First-principles data

According to CCSD(T)//ωB97X-D3(BJ), gaseous YCl2(SH) (name: dichloro(sulfanyl)yttrium) (remark: not checked against measurements) has a vertical ionization energy of 10.09 eV, an adiabatic ionization energy of 9.46 eV, a vertical electron affinity of 1.30 eV, an adiabatic electron affinity of 1.46 eV and an anion vertical detachment energy of 1.60 eV. At the r2SCAN+rVV10//PBE0-D3(BJ) level, the gas-phase reaction cyclo[C(CH(CH3)2)CH2CH2CH(CH3)CH2CH] → cyclo[C(CH(CH3)2)CH2CH2CH(CH3)CHCH] + H (remark: not checked against measurements) shows a reaction enthalpy at 298 K of 321.2 kJ/mol. At the r2SCAN+rVV10//rev-vdW-DF2 level, the reaction SiF* → F* + Si* on Si-terminated hexagonal MoSi2(10-11) (remark: not checked against measurements) shows a reaction energy (each species adsorbed separately) of 0.06 eV. At the r²SCAN level, an In atom (bonded to 5 O; 3.03 Å from the defect) at interstitial H (charge +1; as a hydroxyl; nearest metals In at 2.7 Å, In at 2.8 Å, In at 2.8 Å, In at 3.0 Å and In at 3.0 Å) in amorphous In-Ga oxide (In:Ga = 3:1) (remark: such values missed their lab check, which had only other elements; a learned potential made the glass; includes a lasting rearrangement of the glass) shows a quadrupole coupling C_Q of ¹¹⁵In of 122 MHz and a field-gradient asymmetry η of 0.35. According to r²SCAN, C substituting for N in a TiN(001)/monoclinic ZrO2(010)/TiN(001) stack carrying 5.5 extra O atoms per nm² (in the interfacial atomic layer of the electrode at interface 1, 5 Ti nearest neighbours, areal density 9.2×10¹³ cm⁻²) (remark: one site in one model) has a length of the C atom's shortest bond, to Ti of 2.08 Å and a Bader charge of the C atom of -1.71 e. At the RPBE//r2SCAN+rVV10 level, the etch step *AlCl + HCl(g) → *AlCl-Cl + H (on 1 Cl) (HCl splitting its H-Cl bond) on chlorinated (0001) surface of α-Al2O3 bearing 5.1 terminal chlorine atoms and 5.1 bridging OH groups per square nanometer (simulation box with 1.37 nm² in-plane area) (remark: not checked against measurements) shows an activation barrier (from the adsorbed state) of 0.60 eV, a transition-state energy (relative to the separated reactants) of 1.01 eV and an overall barrier (largest rise from any state to a later one) of 1.01 eV. At the HSE06 on r2SCAN geometries level, an O atom (bonded to 3 In and 1 Ga at 2.10 to 2.36 Å) in amorphous 3:1:2 indium-gallium-zinc oxide (quenched, defect-free, sample ID 4) (remark: such values missed their lab check; a learned potential made the glass) shows a quadrupole coupling C_Q of ¹⁷O of -3.49 MHz. According to DD-RSH-CAM, the F interstitial in diamond-cubic germanium has a distance from the F atom to its nearest neighbour, Ge (charge +1) of 1.87 Å. According to r²SCAN, Mn at the coincidence interface of Cu(111) with Ti(0001) (one solute atom per 0.66 nm², matched at 4:3 surface cells, rotated by 30°, Ti strained by -0.6% and -0.6%) (remark: this method missed its lab check; an idealized interface, with no sites tried inside the Ti; the conductor would break within itself first) has a Rice-Wang change in the work of separation per solute atom (negative if embrittling) (solute on the Ti fracture surface) of 0.28 eV and a change in the work of separation per area (solute on the Ti fracture surface) of 0.07 J/m². At the RPBE//rev-vdW-DF2 level, the reaction AlCpCl2* → AlCl2* + (Cp)* on Al-terminated γ-TiAl(110) (remark: this method puts whole depositions too far uphill) shows a reaction energy (each species adsorbed separately) of 0.01 eV. According to r²SCAN, the vacancy-H pair (V_As–H_i) in cubic gallium(III) arsenide (in the q = 0 charge state) (remark: such values missed their lab check; one k-point can split like atoms by about 0.3 eV) has an initial-state As 3d binding-energy shift from the perfect crystal (one atom 4.5 Å from the defect's centre) of -0.13 eV. According to HSE, interstitial H near the interface of Si0.5Ge0.5 strained to Si(001) (interface 1, 7.4 Å into the Si0.5Ge0.5, charge-dependent bonding: 1 Ge + 1 Si (q = +1), 1 Si (q = -1)) (remark: one site in one model; this method missed its lab check) has a transition level above valence band of Si0.5Ge0.5 (+1/-1) of 0.23 eV, a transition level below conduction band of Si0.5Ge0.5 (+1/-1) of 0.51 eV, a transition level above valence band of Si (+1/-1) of 0.74 eV and a transition level below conduction band of Si (+1/-1) of 0.39 eV. At the ωB97X-D3(BJ) level, gaseous AlH2Br⁻ (doublet, anion of: bromodihydridoaluminium) shows a harmonic wavenumber (mode 1 of 6 in ascending order) of 305 cm-1, a harmonic wavenumber (mode 2 of 6 in ascending order) of 497 cm-1, a harmonic wavenumber (mode 3 of 6 in ascending order) of 604 cm-1, a harmonic wavenumber (mode 4 of 6 in ascending order) of 746 cm-1, a harmonic wavenumber (mode 5 of 6 in ascending order) of 1729 cm-1 and a harmonic wavenumber (mode 6 of 6 in ascending order) of 1729 cm-1. According to CCSD(T)//ωB97X-D3(BJ), O⁻ formation from gaseous MoO2(OH) by electron-induced ion-pair dissociation, leaving MoO(OH)⁺ (remark: not checked against measurements; some of this molecule's thresholds have a large triples correction) has a thermochemical threshold energy at 0 K of 12.99 eV. According to LAK on r2SCAN geometries, a Zn atom (neighbours O at 1.89, 1.95 and 1.97 Å; nearest metal Ga at 2.55 Å; 5.38 Å from the defect) at an O vacancy holding one H (charge 0; as H on metal; the missing O was bonded to 2 Ga and 1 Zn; nearest metals Zn at 1.6 Å, Ga at 1.8 Å, Zn at 3.0 Å, Ga at 3.0 Å and Zn at 3.4 Å) in amorphous ternary oxide containing gallium and zinc in a mole ratio of 1 to 2 (remark: a learned potential made the glass; this form is never the stable one in HSE06) has a net s spin on the atom (in its PAW sphere) of 0.046 electrons, a net p spin on the atom (in its PAW sphere) of 0.067 electrons and a net d spin on the atom (in its PAW sphere) of 0.013 electrons. At the GGA-PBEsol level, Ruddlesden-Popper Sr2TiO4 with 2 Ca for Sr in 4 formula units (lowest arrangement found, stress-free, space group Cm) (remark: not checked against measurements; its symmetry isn't settled) shows a computed band gap of 2.01 eV.